Computed values

When a hydrogen interstitial defect in tetragonal FIRb in I4/mmm, no. 139 is calculated with r2SCAN+rVV10, against HSE06's band edges, the depth ΔE of the deepest defect level from the closer of Ec and Ev is 0.90 eV, the donor level below the CBM is 0.90 eV and the Hi acceptor level above the VBM is 2.23 eV. When interstitial H in 4H-SnS2 in P63mc is calculated with a hydrogen-like model (on r2SCAN+rVV10's band mass), the depth ΔE of the deepest defect level from the closer of Ec and Ev is 0.04 eV and the donor level below the CBM is 0.04 eV. When calcium replacing samarium in monoclinic O4SmTa in C2/c, no. 15 is calculated with r2SCAN, against HSE06's band edges (remark: 4f levels left out), the depth ΔE of the deepest defect level from the closer of Ec and Ev is 0.84 eV and the acceptor CTL w.r.t. VBM is 0.84 eV. We ran r2SCAN, against HSE06's band edges on interstitial H in zinc-blende BeSe in F-43m and found that its depth ΔE of the deepest defect level from the closer of Ec and Ev is 1.67 eV, its donor level below the CBM is 1.82 eV and its Hi acceptor level above the VBM is 1.67 eV. When a hydrogen interstitial defect in spinel CdSc2Se4 is calculated with r2SCAN+rVV10, against HSE06's band edges, the depth ΔE of the deepest defect level from the closer of Ec and Ev is 0.04 eV, the donor level below the CBM is 0.04 eV and the Hi acceptor level above the VBM is 1.31 eV. When a hydrogen interstitial defect in orthorhombic CuDyS2 in Pnma, no. 62 is calculated with r2SCAN, against HSE06's band edges (remark: 4f levels left out), the depth ΔE of the deepest defect level from the closer of Ec and Ev is 1.03 eV, the donor level below the CBM is 1.03 eV and the Hi acceptor level above the VBM is 1.55 eV. When antimony replacing tellurium in triclinic F2O3Te2 in P-1, no. 2 is calculated with r2SCAN+rVV10, against HSE06's band edges, the depth ΔE of the deepest defect level from the closer of Ec and Ev is 1.63 eV, the donor level below the CBM is 3.03 eV and the acceptor CTL w.r.t. VBM is 1.63 eV. We ran r2SCAN, against HSE06's band edges on a hydrogen interstitial defect in valentinite (O3Sb2) and found that its depth ΔE of the deepest defect level from the closer of Ec and Ev is 0.96 eV, its donor level below the CBM is 0.96 eV and its Hi acceptor level above the VBM is 2.23 eV. We ran r2SCAN, against HSE06's band edges on a hydrogen interstitial defect in perovskite CaHfS3 and found that its depth ΔE of the deepest defect level from the closer of Ec and Ev is 0.33 eV, its donor level of interstitial hydrogen below the conduction-band minimum is 0.33 eV and its acceptor CTL w.r.t. VBM is 2.01 eV. We ran r2SCAN+rVV10, against HSE06's band edges on a hydrogen interstitial defect in monoclinic ClCuSe2 in P21/c, no. 14 and found that its depth ΔE of the deepest defect level from the closer of Ec and Ev is 0.53 eV, its donor level below the CBM is 0.53 eV and its Hi acceptor level above the VBM is 1.02 eV. When a hydrogen interstitial defect in orthorhombic BrIPb in Pnma, no. 62 is calculated with r2SCAN+rVV10, against HSE06's band edges, the depth ΔE of the deepest defect level from the closer of Ec and Ev is 1.26 eV, the donor level below the CBM is 1.26 eV and the Hi acceptor level above the VBM is 1.99 eV. When nitrogen replacing oxygen in monoclinic O7Rb2U2 in P21/c, no. 14 is calculated with r2SCAN, against HSE06's band edges, the depth ΔE of the deepest defect level from the closer of Ec and Ev is 1.65 eV, the donor level below the CBM is 2.42 eV and the dopant acceptor ionization energy EA − EV is 1.98 eV. When calcium replacing praseodymium in triclinic CN2O4Pr2Si in P-1, no. 2 is calculated with r2SCAN, against HSE06's band edges (remark: 4f levels left out), the depth ΔE of the deepest defect level from the closer of Ec and Ev is 0.94 eV and the acceptor CTL w.r.t. VBM is 0.94 eV. When interstitial hydrogen in tetragonal H4K2Ni in I4/mmm, no. 139 is calculated with r2SCAN, against HSE06's band edges, the depth ΔE of the deepest defect level from the closer of Ec and Ev is 1.02 eV, the donor level of interstitial hydrogen below the conduction-band minimum is 2.06 eV and the acceptor CTL w.r.t. VBM is 2.65 eV. When a hydrogen interstitial defect in monoclinic N2O6Pd in P21/c, no. 14 is calculated with r2SCAN+rVV10, against HSE06's band edges, the depth ΔE of the deepest defect level from the closer of Ec and Ev is 1.61 eV, the donor level of interstitial hydrogen below the conduction-band minimum is 1.93 eV and the acceptor CTL w.r.t. VBM is 2.88 eV. We ran r2SCAN, against HSE06's band edges on a hydrogen interstitial defect in tetragonal AgLi3Te2 in I-42d, no. 122 and found that its depth ΔE of the deepest defect level from the closer of Ec and Ev is 1.12 eV, its donor level below the CBM is 1.59 eV and its acceptor CTL w.r.t. VBM is 1.12 eV. We ran r2SCAN+rVV10, against HSE06's band edges on a hydrogen interstitial defect in triclinic CsS3 in P-1, no. 2 and found that its depth ΔE of the deepest defect level from the closer of Ec and Ev is 1.23 eV, its donor level below the CBM is 1.71 eV and its Hi acceptor level above the VBM is 1.23 eV. We ran r2SCAN, against HSE06's band edges on nitrogen replacing oxygen in Rh2O3(II)-type In2O3 and found that its depth ΔE of the deepest defect level from the closer of Ec and Ev is 1.15 eV, its donor level below the CBM is 1.15 eV and its acceptor ionization energy of the dopant is 2.12 eV. When interstitial H in Cs2PdH4 in P42/mnm is calculated with r2SCAN+rVV10, against HSE06's band edges, the depth ΔE of the deepest defect level from the closer of Ec and Ev is 2.00 eV, the donor level of interstitial hydrogen below the conduction-band minimum is 2.00 eV and the acceptor CTL w.r.t. VBM is 3.26 eV. When lead replacing bismuth in ε-Bi2O3 is calculated with r2SCAN, against HSE06's band edges, the depth ΔE of the deepest defect level from the closer of Ec and Ev is 0.85 eV, the donor level below the CBM is 2.42 eV and the acceptor ionization energy of the dopant is 0.85 eV. When a hydrogen interstitial defect in monoclinic Br6In2Th in C2/c, no. 15 is calculated with r2SCAN+rVV10, against HSE06's band edges, the depth ΔE of the deepest defect level from the closer of Ec and Ev is 1.58 eV, the donor level below the CBM is 1.93 eV and the Hi acceptor level above the VBM is 1.58 eV. When P on S's site in Nd2TeS2 in P-3m1 is calculated with r2SCAN+rVV10, against HSE06's band edges (remark: 4f levels left out), the depth ΔE of the deepest defect level from the closer of Ec and Ev is 0.76 eV, the donor level below the CBM is 1.61 eV and the dopant acceptor ionization energy EA − EV is 0.76 eV. When interstitial H in Tl2CO3 in C2/m is calculated with r2SCAN+rVV10, against HSE06's band edges, the depth ΔE of the deepest defect level from the closer of Ec and Ev is 0.81 eV, the donor level of interstitial hydrogen below the conduction-band minimum is 0.81 eV and the acceptor CTL w.r.t. VBM is 2.78 eV.